Computed values

According to LAK on r2SCAN geometries, an O atom (bonded to 2 Ga and 1 Zn at 1.81 to 1.93 Å) in a-InGaZnO₄ (low density, 4.75 g/cc) (undefected host, quenched structure no. 4) (remark: such values missed their lab check; a learned potential made the glass) has a ¹⁷O quadrupole coupling constant (C_Q) of 4.00 MHz.